Computed values

compound & symmetry & case & functional & remark & result \\
\hline
Al$_2$SiO$_5$ (amorphous) & - & reaction Al-O + HCl → Al-Cl + H-O of one molecule with one Al-O bond, averaged over 3 representative bonds & r2SCAN+rVV10 & this method missed its lab check on reaction energies; a learned potential made the glass; the search is unsure in glasses with a metal; many such bonds gave no path; at some sites the attacked bond doesn't fully break & reaction energy (from the free gas and the empty glass, negative if favourable) 1.50 eV \\
Pd-substituted hexagonal MoSi$_2$(10$\bar{1}$1) (one Mo site, 1.2 Å below the Si-terminated surface) & - & - & rev-vdW-DF2 & - & height of Pd above the clean surface's top atoms -1.27 Å; displacement of Pd from the lattice site 0.12 Å; distance from Pd to the nearest Si 2.51 Å; Bader charge of Pd -0.62 e; largest displacement of a host atom 0.18 Å \\
pristine Mo(110) slab & - & band of the twist of CH2 bonded to C and three Mo (mixed with the twist of CH2 bonded to C and two Mo; one mode per cell) at the reacting site after the step Et* → CH2=CH2* + H* (earlier: Et is adsorbed alone), in-plane cell area of 1.1 nm² & rev-vdW-DF2 & such values missed their lab check in r2SCAN+rVV10; the product may have lower forms & harmonic wavenumber 841 cm-1 \\
free-standing (001) slab of polar orthorhombic (Pca21) Hf$_{0.5}$Zr$_{0.5}$O$_2$ with 4 cation layers & - & c as the polar axis, Hf and Zr alternating plane by plane, 1 by 2 supercell of area 53 Å² with 1 O²⁻ shifted to its positive face from its negative face & LDA on r2SCAN+rVV10 geometries & not checked against measurements; it may have no barrier to the lower form; rough, as the bare film leaves this phase; only metastable & energy change from the bare film (per pair of charges put on the faces, negative if favorable) 2.078 eV \\
the reaction SiH3CH3* → CH3* + SiH3* on Ni/Si-terminated NiSi(111) precovered with 1.9 acac per nm² & - & 1.54 nm² cell, acac: acetylacetonate & RPBE//rev-vdW-DF2 & the clean surface was searched harder than the layer; only an estimate, as no saddle converged; the clean surface's cell may differ in width; it binds differently on the clean surface & energy of the transition state less that on the clean surface, both relative to the gas 0.35 eV \\
monoclinic HfO2 & P21/c & Y on Hf's site next to interstitial Li, in its lowest form at each charge & DFT-r2SCAN & not checked against measurements & relaxation volume (charge 0) 10.0 Å³; slope of the formation energy with tensile biaxial strain in the (001) plane (charge 0) -180 meV/%; slope of the formation energy with tensile strain under uniaxial stress along [100] (charge 0) -83 meV/% \\
pristine iridium (111) substrate & - & C atom (in CH3; bonded to 3 H, and to Ir of the surface) of the adsorbed product of the step OMe* → O* + CH3* (earlier: OMe is adsorbed alone), adsorbed at a surface density of 0.98 × 10¹⁴ per cm² & r2SCAN on r2SCAN+rVV10 geometries & the product may have lower forms & Bader charge of C (ground state) -0.21 e; Bader charge of C (with the core hole, counting its charge) -1.10 e; adsorbate's gain of Bader electrons with the core hole (which overstates the charge transfer) 0.70 \\
BN & F$\bar{4}$3m & La$_{\mathrm{B}}$ center, q = +2, defect density 1×10²⁰ cm⁻³, without phonon-carrier scattering & r2SCAN + T-matrix and Boltzmann transport & this method missed its lab check on dopants that give free carriers; the defect's scattering is probably a little low & lattice thermal conductivity at 200 K 308 W/(m K); lattice thermal conductivity at 400 K 230 W/(m K); lattice thermal conductivity at 600 K 205 W/(m K) \\